RPBE-D3//r²SCAN+rVV10 gives SiH<sub>2</sub>Cl<sub>2</sub> on fluorinated rutile SnO<sub>2</sub>(110) (4.7 terminal F and 4.7 bridging F per nm²) (coverage 0.78 per nm², reacted: split into SiF2Cl2 (with F2 from the surface, unbound) and H2 (unbound), 2 Si-H bonds opened and 1 H-H bond formed) (remark: not checked against measurements; electrons probably enter the slab's conduction band, so it's sensitive to the cell and method; depends on the slab's thickness; other products may be lower) an energy of reactive adsorption from the gas phase, negative for exothermic adsorption of -2.28 eV.
rev-vdW-DF2 predicts that Sn(NMe2)4 adsorbed on bare CoSi2(111), ending in a Si-Co-Si trilayer (coverage 0.91 per nm², reacted: split into SnC6H18N3 (on Co and Si) and C2H6N (on Si), 1 Sn-N bond opened) (remark: not checked against measurements; other products may be lower) has an energy of reactive adsorption from the gas phase, negative for exothermic adsorption of -4.39 eV.
rev-vdW-DF2//r²SCAN+rVV10 gives NH<sub>2</sub> on Ge(100)-(2×1) where every dimer carries one OH on one atom and one H on the other, the OH always on the same side of the row (coverage 0.78 per nm², reacted: NH3 (with H from the surface, unbound)) (remark: not checked against measurements; other products may be lower) an energy of reactive adsorption from the gas phase, negative for exothermic adsorption of -2.54 eV.
ωB97M-V//r²SCAN+rVV10 gives clean p(2×2) Si(100) with tilted (buckled) surface dimers and adsorbed SiF<sub>4</sub> (coverage 0.85 per nm², reacted: split into SiF3 (on Si) and F (on Si), 1 Si-F bond opened) (remark: the same calculation in r2SCAN+rVV10 missed its lab check; other products may be lower) an energy of reactive adsorption from the gas phase, negative for exothermic adsorption of -1.89 eV.
rev-vdW-DF2//r²SCAN+rVV10 gives an enolic acetylacetone molecule adsorbed on a clean GaN(10-10) slab (coverage 1.01 per nm², reacted: split into C5H7O2 (on Ga) and H (on N), 1 O-H bond opened) (remark: not checked against measurements; other products may be lower) an energy of reactive adsorption from the gas phase, negative for exothermic adsorption of -3.13 eV.
vdW-DF2 predicts that TMA on the clean IrO<sub>2</sub>(110) surface (coverage 0.83 per nm², reacted: split into AlCH3 (on Ir and O), CH3 (on O) and CH3 (on Ir), 2 Al-C bonds opened) (remark: the same calculation in r2SCAN+rVV10 missed its lab check; the thin slab distorts; counts from the monomer, though the vapour can be largely dimers; other products may be lower) has an energy of reactive adsorption from the gas phase, negative for exothermic adsorption of -4.67 eV.
vdW-DF2 predicts that SiMe3(NEt2) adsorbed on bare RuO2(110) (coverage 0.85 per nm², reacted: split into SiC6H16N (on O) and CH3 (on Ru), 1 Si-C bond opened) (remark: the same calculation in r2SCAN+rVV10 missed its lab check; other products may be lower) has an energy of reactive adsorption from the gas phase, negative for exothermic adsorption of -2.39 eV.
r²SCAN+rVV10 gives GeH<sub>4</sub> on the bare tungsten (110) surface (coverage 0.88 per nm², reacted: split into GeH (on W) and 3 × H (on W), 3 Ge-H bonds opened) (remark: this method missed its lab check) an energy of reactive adsorption from the gas phase, negative for exothermic adsorption of -4.85 eV.